{"compound": "trigonal HgMg3S3Se", "space_group": "P3m1", "method": "DFT-PBE", "orientationally averaged effective hole mass (harmonic average) [m0]": 0.337, "arithmetic mean of the Voigt and Reuss shear moduli [GPa]": 17.22, "Hill-averaged Young's modulus [GPa]": 46.45, "elastic stiffness coefficient c11 [GPa]": 75.80, "elastic stiffness coefficient c12 [GPa]": 42.74}
{"compound": "rhombohedral ordered ZnS0.75Se0.25", "space_group": "R3m", "method": "MS2", "orientationally averaged effective hole mass (harmonic average) [m0]": 0.398}